| formula | symmetry | system | method | remark | result | observed |
|---|---|---|---|---|---|---|
| MgCaS2 | R-3m, rhombohedral | - | revPBE | - | volume per atom 21.0 Å^3/atom | - |
| Ga2Pd2Sr | I4/mmm, tetragonal | - | LDA | doubtful: it relaxed to a cell whose proportions differ from the given one's by over 8% | enthalpy of formation -0.74 eV atom⁻¹ | - |
| Pb2ZrTiO6 | I4mm | - | WC | - | calculated energy gap 2.23 eV | - |
| CsCl-type ruthenium aluminide | - | under biaxial strain of +2% in the (111) plane | PBE | without LO-TO splitting | highest optical phonon frequency at Γ 322 1/cm | - |
| Pt3Co3Fe2 | P4mm, tetragonal | ε_[100] = -1%, uniaxial | PBEsol | - | c lattice constant 7.210 Å; density ρ 14.50 g/cc; mean nearest-neighbor separation 2.507 Å; shortest Fe–neighbor distance in the first coordination shell 2.443 Å; maximum first-shell bond length around iron 2.796 Å; avg. transverse strain εT 0.390 % | - |
| NaBr2F | P4/mmm, tetragonal | P = 1.5 GPa | PBEsol0 | - | calculated energy gap 2.04 eV | - |
| AuCu3Sn4 | C2/m | - | PW91+SOC | - | N(E) within ~0.2 eV of EF 0.320 states/eV per atom | - |
| GaAlSc2Mg2O8 | Pm, monoclinic | ε_[100] = -0.8%, uniaxial | LDA | doubtful: the differences between the cells may be largely numerical noise or rounding | CBM effective mass 0.46 m_0 | - |
| Co4RuSi10 | R-3m, rhombohedral | ε_[0001] = +1.5%, uniaxial | PBE | - | avg. transverse strain εT -0.503 % | - |
| Cu2FeSnS4 (copper iron tin sulfide) | Fmm2, orthorhombic | ε_[100] = +1.5%, uniaxial | LDA | - | maximum local spin moment 2.826 μB | - |
| AlZn2Pt3 | P4/mmm, tetragonal | - | PBE | - | enthalpy of formation -0.71 eV atom⁻¹ | - |
| Hf2S3Se | P3m1, trigonal | - | PET-OMAD-S+D3(BJ) (machine-learned potential) | - | volume per atom 20.8 Å^3/atom | - |
| Na4Br3Cl | Pm-3m, cubic | under biaxial strain of +1% in the (001) plane | LDA | - | volume per atom 23.7 Å^3/atom | - |
| Cu2YBaO5 | P4/mmm, tetragonal | under biaxial strain of -2.25% in the (001) plane | PET-OMAD-S (machine-learned potential) | - | volume per atom 11.9 Å^3/atom | - |
| HfZrTiN3 | P3m1 | - | PBEsol | - | N(E) within ~0.2 eV of EF 0.338 states/eV per atom | - |
| TaZrSi4 | F222, orthorhombic | under uniaxial strain of +3% in the [001] direction, other dimensions fixed | PET-MAD-S 1.6 (machine-learned potential) | - | strain-induced change in total energy 12.90 meV/atom; uniaxial normal stress (compression negative) 8.707 GPa | - |
| PbO | - | sheet, -3% uniaxial strain in its plane, at right angles to a shortest lattice vector | HSE06@PBE | - | calculated energy gap 3.56 eV | - |
| Sb2O3 | P-3m1 | at 3 GPa | r2SCAN | - | calculated energy gap 0.61 eV | Sb2O3 (senarmontite, Fd-3m) at ambient pressure: band gap = 4.2 eV |
| Al2YScO6 | P-3m1, trigonal | - | GW (G₀W₀@PBEsol) | - | calculated energy gap 5.84 eV | - |
| AlVSe4 | - | sheet | PBE | doubtful: it includes the strain energy of another functional's geometry | enthalpy of formation -0.59 eV atom⁻¹ | - |
| rock salt cesium chloride | Fm-3m, cubic | - | RPBE | - | average high-frequency dielectric constant 2.209 | CsCl (phase not stated): electronic permittivity = 2.6 (from n squared) |
| PbMnCa | P4/nmm, tetragonal | constrained to the CaMnSn lattice | PBEsol | - | mean nearest-neighbor separation 2.918 Å; mean Pb-site bond distance (CN = 4) 2.766 Å | - |
| Cd5ZnTe6 | P31m, trigonal | - | PBEsol | - | CBM effective mass 0.06 m_0 | - |
| SnZnTa2 | Pmmm, orthorhombic | (001)-plane biaxial strain: +1.6%, cell clamped out of plane | LDA | doubtful | ⟨vF⟩ 4.289 10⁵ m/s | - |
| ZnSnO2 | P4mm, tetragonal | - | PBE+D3(BJ) | - | enthalpy of formation -1.15 eV atom⁻¹ | - |
| Pt2Ca | Fd-3m, cubic | constrained to the CaAl2 lattice | PBEsol | - | N(E) within ~0.2 eV of EF 0.730 states/eV per atom; Hill shear modulus 38.26 GPa; Young's modulus (Voigt–Reuss–Hill average) 97.69 GPa; elastic constant C11 113.9 GPa; elastic constant C12 52.45 GPa; elastic constant C44 44.27 GPa | - |
| GaInSe2 | - | two-dimensional (2D) nanosheet, biaxial strain ε∥ = +1.5% | LAK | doubtful | IP 6.16 eV | - |
| ZnCdS2 | P3m1, trigonal | - | HSE06@PBE | - | calculated energy gap 2.28 eV | - |
| Cd2SSe | P3m1, trigonal | - | PBEsol+D3(BJ) | - | volume per atom 25.9 Å^3/atom | - |
| Mo3WSi8 | Immm | - | MACE-MPA-0 (machine-learned potential) | without LO-TO splitting | highest optical phonon frequency at Γ 394 1/cm | - |
| HfVSSe3 | P3m1, trigonal | collinear AFM, moments changing sign from one (10-10) plane to the next | vdW-DF-cx | doubtful: it includes the strain energy of another functional's geometry | energy relative to the solution obtained from ferromagnetic initial spins 96.73 meV per V atom | - |
| AsSbSeTe2 | - | two-dimensional (2D) nanosheet | rSCAN | - | calculated energy gap 0.71 eV | - |